Computed values

We ran DFT (PBE) on the (100) surface of tetragonal LaNi$_{2}$Ge$_{2}$ (space group I4/mmm) (8.3 Å film) and found that its work function Φ is 3.9 eV.
We ran AM05 on the (110) surface of cubic GeNiSi (space group F$\bar{4}$3m) (9.9 Å film) and found that its work function Φ is 4.6 eV.
We ran DFT (LDA) on a (100)-oriented film of nickel germanide (NiGe) (about 8 Å thick, with Al for the outermost Ge) and found that its work function Φ is 4.4 eV.
When the (010) surface of WMo (space group Cmmm) (6.7 Å film) is calculated with DFT (r2SCAN), the work function Φ is 4.9 eV.